DFT results

[DFT-PBEsol] AgAl6NiPt2 (space group P3m1), (11-20) face, 6.3 Å film: density of states within about 0.2 eV of the Fermi energy = 0.402 states/eV per atom
[DFT-HSE06] Ni8Ga2Sb, (001) film, about 11 Å thick (on the ordered crystal's own axes), with Pt for the outermost Ni: density of states within about 0.2 eV of the Fermi energy = 0.451 states/eV per atom
[DFT-HSE06] Au2IrMg3 (space group P4/mmm): density of states within about 0.2 eV of the Fermi energy = 0.227 states/eV per atom
[DFT-PBEsol] CaGa2Ni2, (100) film, about 8 Å thick, with Sr for the outermost Ca: density of states within about 0.2 eV of the Fermi energy = 0.578 states/eV per atom
[DFT-PBEsol] GeSi3W2 (space group P21/m), (001) face, 7.9 Å film: density of states within about 0.2 eV of the Fermi energy = 0.465 states/eV per atom
[DFT-HSE06] indium(I) selenide, (001) film, about 9 Å thick: density of states within about 0.2 eV of the Fermi energy = 0.346 states/eV per atom
[DFT-r2SCAN] In2Ir2Sr (space group I4/mmm): density of states within about 0.2 eV of the Fermi energy = 0.430 states/eV per atom
[DFT-PBEsol] Ti5WGe2Si2 (space group Cmmm), (010) surface, 4.4 Å film: density of states within about 0.2 eV of the Fermi energy = 0.778 states/eV per atom
[WC] As2CaCu2 (space group P4/nmm): density of states within about 0.2 eV of the Fermi energy = 0.280 states/eV per atom
[DFT (LDA)] NiIn2 (space group Fddd), (010) surface, 4.7 Å film: density of states within about 0.2 eV of the Fermi energy = 0.730 states/eV per atom
[DFT-r2SCAN] MoNb2W (space group Fm-3m), (110) face, 9.0 Å film: density of states within about 0.2 eV of the Fermi energy = 0.854 states/eV per atom
[DFT-r2SCAN] AgAs2LiRa (space group I-4m2), (100) face, 6.9 Å film: density of states within about 0.2 eV of the Fermi energy = 0.240 states/eV per atom
[DFT-HSE06] MgScIr2Ga2, (11-20) film, about 9 Å thick, with Ge for the outermost Ga (remark: doubtful): density of states within about 0.2 eV of the Fermi energy = 0.311 states/eV per atom
[DFT-PBEsol] Se (space group Pm-3m), (111) surface, 6.4 Å film: density of states within about 0.2 eV of the Fermi energy = 0.665 states/eV per atom
[r2SCAN+rVV10] CuNi2Ti (space group P4/mmm), (110) face, 4.3 Å film: density of states within about 0.2 eV of the Fermi energy = 0.528 states/eV per atom
[DFT-HSE06] AsMgPd2 (space group Pnma), (001) face, 8.4 Å film: density of states within about 0.2 eV of the Fermi energy = 0.369 states/eV per atom
[DFT-HSE06] AgAu3Sr2 (space group Cm): density of states within about 0.2 eV of the Fermi energy = 0.269 states/eV per atom
[DFT-HSE06] Pt5Cu2Ga (space group Pbam), (100) surface, 10.7 Å film: density of states within about 0.2 eV of the Fermi energy = 0.471 states/eV per atom
[r2SCAN+SOC] C2Hf2NTa (space group P3m1), (11-20) face, 8.0 Å film: density of states within about 0.2 eV of the Fermi energy = 0.362 states/eV per atom
[DFT-r2SCAN] HfTaSSe3 (space group Pm), sheet, 2 layers: density of states within about 0.2 eV of the Fermi energy = 0.350 states/eV per atom
[SOGGA] L1₂-ordered AgPt3, (311) face, 3.6 Å film (remark: doubtful): density of states within about 0.2 eV of the Fermi energy = 1.370 states/eV per atom
[HSEsol] AlHf2N MAX phase, (10-10) face, 13.7 Å film: density of states within about 0.2 eV of the Fermi energy = 0.448 states/eV per atom
[MS0] La2Pd2Sn (space group P4/mbm), (100) surface, 11.7 Å film: density of states within about 0.2 eV of the Fermi energy = 0.516 states/eV per atom
[DFT-r2SCAN] CuInPd2Sc4 (space group R-3m), (10-10) face, 4.1 Å film: density of states within about 0.2 eV of the Fermi energy = 0.998 states/eV per atom